First-principles data

## Si(100)-(2×1):Cl with Cl–Si–Si–Cl dimers, F atom (bonded to Si of the surface; 2.0 Å below the adsorbate-free surface's top heavy atom) of reacted SF4 (split into F2S (with no bond to the surface) and 2 × F (on Si)), surface concentration Γ = 0.85 nm⁻²
r2SCAN on r2SCAN+rVV10 geometries results
remark: other products may be lower
Bader charge of F (ground state): -0.89 e
Bader charge of F (with the core hole, counting its charge): -0.11 e
adsorbate's gain of Bader electrons with the core hole (which overstates the charge transfer): 0.17

## fluorite calcium fluoride, yttrium incorporated on the calcium sublattice complexed with a vacant calcium site, q = -1
r²SCAN results
Bader charge of F (mean over 2 atoms 4.3 Å from the defect's centre): -0.83 e
Bader charge of Ca (mean over 2 atoms 5.0 Å from the defect's centre): 1.69 e

## hydroxylated monoclinic HfO2(-111), with 2.3 terminal OH and 2.3 bridging OH per nm², F atom (bonded to Ta, and to Hf of the surface; F-Ta 2.05 Å, F-surface Hf 2.13 Å) of intact adsorbed TaF5, coverage 0.76 per nm²
r2SCAN on r2SCAN+rVV10 geometries results
remark: partly dissociated, with a bond stretched by over 18%; a bond of the surface opens
Bader charge of F (ground state): -0.72 e
Bader charge of F (with the core hole, counting its charge): 0.00 e
adsorbate's gain of Bader electrons with the core hole (which overstates the charge transfer): 0.25

## pristine Al(111), F atom (bonded to Mo; F-Mo 1.86 Å; one of 2 alike) of intact adsorbed MoF6, surface concentration Γ = 0.91 nm⁻²
r2SCAN on r2SCAN+rVV10 geometries results
remark: at best metastable, as a reacted form is lower; a charge-transfer final state, so the main line may lie higher
Bader charge of F (with the core hole, counting its charge): 0.02 e
adsorbate's gain of Bader electrons with the core hole (which overstates the charge transfer): 0.82

## cubic vanadium (V) (Im3̄m), diffusion of interstitial fluorine, at the highest-energy saddle point for 3D diffusion, F coordinated by 4 V
r²SCAN results
remark: run without spin, though r2SCAN would give the crystal moments
Bader charge of F: -0.85 e
Bader volume of F: 8.2 Å³

## added fluorine atom in amorphous W₃₆Si₁₄N₅₀, in one cell, at the most stable site, with nearby atoms Si 1.62, Si 2.47, N 2.53 Å away
r²SCAN results
remark: a most stable site has a host atom moved to another place, and a lower one may have been missed; a learned potential made the glass
Bader charge of F: -0.89 e
rough partial volume of F: 5.1 Å³
largest displacement of a host atom (one of N): 2.94 Å

## hydroxylated monoclinic ZrO₂ (1̄11) facet with 4.5 μ-OH groups per nm², F atom (bonded to Zr of the surface) of intact adsorbed ClF3, surface concentration Γ = 0.75 nm⁻²
r2SCAN on r2SCAN+rVV10 geometries results
remark: at best metastable, as a reacted form is lower
Bader charge of F (ground state): -0.62 e
Bader charge of F (with the core hole, counting its charge): 0.01 e
adsorbate's gain of Bader electrons with the core hole (which overstates the charge transfer): 0.26

## TiN(111), with a full layer of NH in the places of the next N, F atom (bonded to C; one of 6 alike) of intact adsorbed hexafluoroacetylacetone (enol), coverage 1.08 per nm²
r2SCAN on r2SCAN+rVV10 geometries results
remark: an idealized termination; a bond of the surface opens
Bader charge of F (ground state): -0.67 e
Bader charge of F (with the core hole, counting its charge): 0.04 e
adsorbate's gain of Bader electrons with the core hole (which overstates the charge transfer): 0.40
range of the initial-state F 1s shifts over the like atoms (highest less lowest): 0.60 eV